Computed values

Calculations on an O atom (bonded to 4 Zn at 1.87 to 2.02 Å) in low-density amorphous InGaZnO4 (5.53 g/cm³) (sample 5, generated by quenching, no defect introduced) with r2SCAN with semicore states (remark: such values missed their lab check; a learned potential made the glass) yield a quadrupole coupling C_Q of ¹⁷O of 2.15 MHz.